DFT results

compound; space group; system; method; result
CaIrAl6; P4/mmm; 193Ir Mössbauer spectrum; r²SCAN; Ir Mössbauer isomer shift with respect to iridium metal 1.17 mm/s
RbK2NpF6; P21/c, #14; -; r²SCAN; "energy above hull (E_hull) 66 meV per atom; E_coh per atom 4.60 eV per atom; mass per unit volume 4.12 g/cc; formation energy with SOC -3.364 eV per atom"
BaMgMoF7; P21/c; -; HSE06; computed Eg 4.60 eV
Rh6AuIn5; Cmmm, #65; -; r²SCAN; V/N 16.3 Å³ per atom
Ta2Se9; C2/c, #15; -; r2SCAN+rVV10 shifted to the HSE06 gap; "computed absorption edge offset above Eg 0.08 eV; E_onset (direct absorption, α = 10/μm) 2.07 eV; direct contribution to the absorption coefficient at 589 nm 11 per μm; limiting efficiency of a 0.5-micrometre-thick solar cell based on the direct absorption spectrum 29.8 %"
Ni2ScTaO6; R3; -; r2SCAN+U; C15 -6.3 GPa
Ta6CoAs2; P-62m, #189; -; r²SCAN; "⟨V_Bader⟩(Ta) 15.7 Å³; ⟨V_Bader⟩(Co) 14.4 Å³; ⟨V_Bader⟩(As) 19.3 Å³"
ScIr4Al3; P4/mmm, #123; -; r²SCAN; "ħω_p 3.29 eV; vF,rms 5.79 ×10⁵ m/s; ρ·λ 30.4 ×10⁻¹⁶ Ω m²; lowest free-carrier plasma energy 3.13 eV; plasma frequency along the direction where it is highest 3.37 eV; ρλ product along the best axis 26.1 ×10⁻¹⁶ Ω m²"